First-principles data

When Ti(CH3)2Cp2 adsorbed on Si/Ti-terminated C54-TiSi2(131) (axes a < b < c) is calculated with detailed balance with unit sticking on rev-vdW-DF2 (remark: this method missed its lab check on binding energies), the log10 k_des(200 °C) in s⁻¹ is -1.4, the log10 k_des(300 °C) in s⁻¹ is 2.0 and the log10 k_des(400 °C) in s⁻¹ is 4.3.

When an O atom (bonded to 4 In; 2.67 Å from the defect) at an O vacancy holding one H (charge -1; as H on metal; the missing O was bonded to 2 In and 2 Zn; nearest metals Zn at 2.0 Å, In at 2.0 Å, Zn at 2.2 Å, In at 2.4 Å and Zn at 3.1 Å) in a-In–Ga–Zn–O with cation ratio In:Ga:Zn = 5:1:6 is calculated with r2SCAN meta-GGA (remark: not checked against measurements; a learned potential made the glass; it may ionize in a larger cell; metals trap two of the electrons, and in HSE06 such forms are almost never as stable as charge +1; without the cell's charged background, about 0.2 eV higher per unit of positive charge; with the core hole its sign may differ), the initial-state O 1s core-level binding energy shift relative to the O average in the defect-free film is -0.34 eV and the O 1s binding energy shift in the initial-state approximation, relative to the same atom without the defect is -0.13 eV.

We ran optB86b-vdW on r2SCAN geometries on antimony diffusing by the vacancy mechanism in Ta2C (P-3m1) (occupying the Ta lattice site, associated with a missing Ta atom) (remark: not checked against measurements) and found that its solute–vacancy binding energy (positive = attractive) is 2.03 eV.

We ran r2SCAN on r2SCAN+rVV10 geometries on a C atom (bonded to H and 2 C; one of 5 alike) of intact adsorbed PhSH on monoclinic ZrO2(-111) hydroxylated to 4.5 bridged OH groups/nm² (adsorbate coverage of 0.75 per nm²) (remark: at best metastable, as a reacted form is lower) and found that its net Bader charge of the carbon atom in the ground state is 0.01 e, its Bader atomic charge q(C) in the core-hole final state, hole charge counted is -1.25 e, its increase in the adsorbate's Bader electron population with the core hole (an overestimate of the charge transfer) is 0.11 and its spread of initial-state C 1s binding-energy shifts over like sites (maximum minus minimum) is 0.13 eV.

We ran r2SCAN meta-GGA on an O atom (bonded to 1 In and 2 Ga; 3.97 Å from the defect) at interstitial H (charge -1; as H on metal; nearest metals Ga at 1.6 Å, In at 2.5 Å, Ga at 2.7 Å, Ga at 2.8 Å and In at 3.5 Å) in amorphous In-Ga-O with In:Ga = 1:2 (remark: not checked against measurements; a learned potential made the glass; usually not the lowest form at this charge; includes a lasting rearrangement of the glass; without the cell's charged background, about 0.2 eV higher per unit of positive charge; with the core hole its sign may differ) and found that its initial-state O 1s core-level binding energy shift relative to the O average in the defect-free film is -0.72 eV and its O 1s binding energy shift in the initial-state approximation, relative to the same atom without the defect is -0.04 eV.

When an H atom (neighbours Zn at 1.66 Å (which has 4 O), Zn at 1.69 Å (4 O); nearest O at 2.58 and 2.69 Å) at interstitial H (charge -1; as H on metal; nearest metals Zn at 1.7 Å, Zn at 1.7 Å, Ga at 3.1 Å, Ga at 3.2 Å and Ga at 3.4 Å) in amorphous Ga-Zn-O with Ga:Zn = 1:1 is calculated with HSE06 on r2SCAN geometries (remark: such values missed their lab check, which had only other elements; a learned potential made the glass; usually not the lowest form at this charge), the ²H QCC (C_Q) is 0.084 MHz and the EFG asymmetry parameter η is 0.16.

We ran HSE06 on r2SCAN geometries on an O atom (bonded to 4 In at 2.11 to 2.24 Å) in amorphous In-Zn-O with In:Zn = 1:3 (pristine structure from quench run 6) (remark: such values missed their lab check; a learned potential made the glass) and found that its ¹⁷O quadrupole coupling C_Q (eQV_zz/h) is 2.36 MHz.

We ran ωB97M-V/SMD//B3LYP-D4 on the aqueous cleavage of the Si-Ge bond of Si(OH)F2-GeH3 (a cluster model of SiGe) by HF2⁻ (3 further explicit waters, etchant at 1 mol/L, associative path) (remark: this method missed its lab check) and found that its electronic energy of the fourth saddle point (hydrogen transfer) measured from the separated-reactant limit is -49.2 kJ mol⁻¹, its electronic energy of the fourth intermediate relative to the separated reactants (with the bond broken and a new group on the center) is -60.4 kJ/mol, its ΔE_TS5 for H transfer vs. separated reactants is -58.2 kJ mol⁻¹ and its electronic energy change from the isolated reactants to the product complex is -183.0 kJ mol⁻¹.

When a gain peak (mostly the N-H stretch of hydrogen-bonded NH2 bonded to Hf and Si; the higher in wavenumber of 2 such) in the infrared difference spectrum (after less before, reacting groups only, field normal to the surface, 20 cm-1 line width) of the step N-HfCl3* + NH3 → N-HfCl2(NH2)* + HCl (earlier: HfCl4 binds at N-H and loses Cl as HCl) on β-Si3N4(0001) (NH2: 6.0 nm⁻², NH: 6.0 nm⁻²) (1.5 nm² surface cell) is calculated with r2SCAN+rVV10 (remark: such values missed their lab check in r2SCAN+rVV10; the product may have lower forms), the harmonic vibrational wavenumber ν̃ is 3364 cm^-1.

When a Cl atom (bonded to Hf, and to Mo of the surface) of intact adsorbed HfCp2Cl2 on Mo(110), with half a layer of O in threefold hollows (2×1) (coverage 0.89 per nm²) is calculated with r2SCAN on r2SCAN+rVV10 geometries, the net Bader charge of the chlorine atom in the ground state is -0.65 e, the Bader atomic charge q(Cl) in the core-hole final state, hole charge counted is -0.04 e and the increase in the adsorbate's Bader electron population with the core hole (an overestimate of the charge transfer) is 0.45.

When a C atom (in C3H9Si; bonded to 3 H and Si; one of 3 alike) of the adsorbed product of the step O-H* + SiMe3(NMe2) → O-SiMe3* + HNMe2 on hydroxylated α-Al2O3(0001), with 5.1 terminal OH and 5.1 bridging OH per nm² (coverage 0.73 per nm²) is calculated with HSE06 ΔSCF on r2SCAN+rVV10 geometries (remark: not checked against measurements; the product may have lower forms), the E_B(C 1s) − E_B(C 1s of C bonded to 3 H and one Si in SiMe3(NMe2) gas) is -0.38 eV.

We ran CCSD(T)//ωB97X-D3(BJ) on the vapor-phase conversion of RhH2Cl and SiH4 into RhH3 and SiH3Cl by exchange of ligands (remark: not checked against measurements) and found that its enthalpy change of the reaction at 298 K is -53.3 kJ mol⁻¹.

When CHC(O)CHCC* → CCCHC(C)O* + H* on Rh(100) is calculated with harmonic transition-state theory on rev-vdW-DF2 (remark: this method missed its lab check on barriers), the log10 k_f(200 °C) in s⁻¹ is 8.4, the log10 k_f(300 °C) in s⁻¹ is 9.4, the log10 k_f(400 °C) in s⁻¹ is 10.2 and the lg(k_rev/s⁻¹) at 300 °C, site-normalised, unit coverages is 6.9.

We ran transition-state theory on HSE06-D3(BJ)//r2SCAN+rVV10 on the reaction SiHCl3(g) → SiHCl2* + Cl* (dissociative adsorption) at two top atoms that face each other across a trough (bare Si and bare Si) on otherwise hydrogen-terminated Si(110) surface (1.25 nm² supercell) (remark: r2SCAN+rVV10 missed its lab check on barriers) and found that its base-10 logarithm of the rate constant (s⁻¹) at 800 °C, with the adsorbed state as the initial state is 10.7 and its base-10 logarithm of the rate constant (s⁻¹) at 1000 °C, with the adsorbed state as the initial state is 10.9.

When an isolated TiO2(101) slab of 6 cation layers cleaved from bulk anatase (I41/amd) (p(2×1), clean surfaces, 2 substitutional In at Ti sites with 1 O vacancy per 39 Å² cell, dopants in the surface cation layer) is calculated with r2SCAN+rVV10 (remark: this method missed its lab check), the ΔE_seg(In) relative to the middle of the film, < 0 if favorable is -0.276 eV per In.

We ran detailed balance with unit sticking on optB88-vdW//rev-vdW-DF2 on AlH2Cp adsorbed on Al/Ru-terminated RuAl(110) (remark: the same calculation in rev-vdW-DF2 missed its lab check on binding energies; an adsorbate's ring lies on the surface, and has nearly left its metal) and found that its log10 k_des(200 °C) in s⁻¹ is -23.9, its log10 k_des(300 °C) in s⁻¹ is -16.5 and its log10 k_des(400 °C) in s⁻¹ is -11.3.

When the ligand transfer F* + BCl3 → Cl* + BFCl2, which hands Cl to a top La atom (originally bonded to 9 F; already with 2 Cl in place of as many F) on (0001) surface of LaF3 (1.33 nm² supercell) is calculated with transition-state theory on r2SCAN+rVV10 (remark: this method missed its lab check on barriers; other bonds change too; the products lie above the transition state; the saddle may be that of another motion), the base-10 logarithm of the forward rate constant in s⁻¹ at 150 °C, with the adsorbed state as the initial state is 9.1, the base-10 logarithm of the forward rate constant in s⁻¹ at 250 °C, with the adsorbed state as the initial state is 9.8 and the base-10 logarithm of the forward rate constant in s⁻¹ at 350 °C, with the adsorbed state as the initial state is 10.2.

When adsorbed B2H6 on hydroxylated bixbyite-type In2O3(111), 3.4 bridging OH/nm² (not dissociated, surface concentration 0.56E14 cm-2) is calculated with ωB97M-V//r2SCAN+rVV10 (remark: not checked against measurements; at best metastable, as a reacted form is lower in r2SCAN+rVV10), the E_ads (negative for stable adsorption) is -0.49 eV.

When Mn_Al in AlN (total spin moment of 4 μB in the 0 charge state and 5 μB in the -1 charge state) is calculated with HSE06 + one-dimensional multiphonon theory (remark: from an extrapolated curve; other routes probably dominate; such values missed their lab check badly, and real capture can be far faster), the direct multiphonon-emission cross section for valence-band hole capture at 300 K, q = -1 is 3.4e-18 cm², the direct multiphonon-emission cross section for valence-band hole capture at 150 K, q = -1 is 3.1e-18 cm², the direct multiphonon-emission cross section for valence-band hole capture at 450 K, q = -1 is 7.5e-18 cm², the nonradiative hole capture coefficient at 300 K, direct multiphonon emission, for a centre initially in charge state -1 is 3.1e-11 cm³/s and the apparent activation energy E_σ for hole capture at charge -1, from the cross-section near 300 K is 0.03 eV.

We ran DFT (PBEsol) on Hf randomly substituted for Al in CuAl2 (I4/mcm) (Al-site fraction 18%, overall site fraction 11.9/100) and found that its crystallographic density D_x is 6.32 g/cc and its volume dilatation referred to a perfect lattice of as many sites (uncertain by no less than 0.5 percentage points) is 3.8 %.

We ran dielectric-dependent r2SCAN hybrid on r2SCAN geometries on Cd_B at the B core of the 30° Shockley partial dislocation in BAs (F-43m) (Burgers vector 1/6⟨112⟩, line along ⟨110⟩, glide plane (111), core structure: glide set, with its core atoms paired along the line, one defect per 13.5 Å of line) (remark: the same calculation in r2SCAN missed its lab check in Si; includes the potential of a charged line, which depends on the cell) and found that its defect–dislocation binding energy for q = -1, positive for attraction is 1.04 eV.

When the reaction O-Cr(C5H5)* + H2O → O-Cr(OH)* + CpH (co-reactant's ligand exchange; following O-H* + CrCp2 → O-Cr(C5H5)* + CpH; the grafted Cr is bonded to one O and one OH of the surface) on silanol-terminated SiO2(101) in the α-cristobalite structure, α_OH = 4.9 OH/nm² (single silanols only) (1.63 nm² supercell) is calculated with rev-vdW-DF2//r2SCAN+rVV10 (remark: r2SCAN+rVV10 missed its lab check on barriers; a lower path may exist), the forward reaction barrier from the adsorbed state is 1.01 eV, the saddle-point energy relative to the separated reactants is 0.19 eV, the reverse activation barrier measured from the adsorbed final state is 0.72 eV and the overall energy barrier including desorption (largest rise from any state to a later one) is 1.48 eV.

We ran LC-ωPBE on the •Si≡O3 defect near the SiO2/Si(001) interface (3.1 Å into the amorphous SiO2 from interface 1, total charge 0, reaction: Si• + HF → Si-F + H) (remark: one path at one site in one model; the products have a lower arrangement; not checked against measurements) and found that its energy of the reaction-path end point relative to the neutral dangling bond and HF at infinite separation is -1.11 eV.

When an O atom (bonded to 2 In and 1 Zn; 3.94 Å from the defect) at an O vacancy (charge +2; the missing O was bonded to 2 In and 2 Zn; nearest metals Zn at 2.2 Å, In at 2.5 Å, In at 2.6 Å, Zn at 2.7 Å and Zn at 3.1 Å) in amorphous In-Zn oxide (In:Zn = 1:2) is calculated with r2SCAN meta-GGA (remark: such values missed their lab check; a learned potential made the glass), the ¹⁷O quadrupole coupling C_Q (eQV_zz/h) is 3.36 MHz and the EFG asymmetry parameter η is 0.14.